| Formula | Symmetry | Case | Theory | Result |
|---|---|---|---|---|
| ScZr2Au3Al3 | Amm2 | +2% biaxial strain in the (001) plane | DFT-r2SCAN | longest Zr–neighbour distance in the first coordination sphere 3.575 Å; relative change in the (001) interplanar spacing -1.854 % |
| Co$_2$Zr$_2$HfSc$_2$ | P1, no. 1 | -1% uniaxial strain along [100] | DFT-r2SCAN | longest Zr–neighbour distance in the first coordination sphere 2.803 Å; mean transverse strain ε$_{trans}$ 0.332 % |
| ZrYBa$_2$O$_6$ | C2/m, no. 12 | +0.75% biaxial strain in the (010) plane | DFT-r2SCAN | longest Zr–neighbour distance in the first coordination sphere 2.113 Å; relative change in the (010) interplanar spacing -0.585 % |
| Zr$_2$HfO | C2, no. 5 | at 3 GPa | DFT-r2SCAN | longest Zr–neighbour distance in the first coordination sphere 2.276 Å; (V − V$_0$)/V$_0$ -1.919 % |
| ordered Hf$_{0.5}$Zr$_{1.5}$NiGeSi | Cm, no. 8 | at 10 GPa | DFT-r2SCAN | longest Zr–neighbour distance in the first coordination sphere 3.374 Å; (V − V$_0$)/V$_0$ -5.399 % |
| Ir$_2$ZrSi | Cmcm, no. 63 | -2.25% biaxial strain in the (010) plane | DFT-r2SCAN | longest Zr–neighbour distance in the first coordination sphere 3.327 Å; relative change in the (010) interplanar spacing 2.176 % |
| CuZr | Cm | -3% uniaxial strain along [001] | DFT-r2SCAN | longest Zr–neighbour distance in the first coordination sphere 3.391 Å; mean transverse strain ε$_{trans}$ 1.285 % |
| Co$_2$Zr$_8$N | C2/m, no. 12 | +2.4% uniaxial strain along [010] | DFT-r2SCAN | longest Zr–neighbour distance in the first coordination sphere 2.614 Å; mean transverse strain ε$_{trans}$ -0.721 % |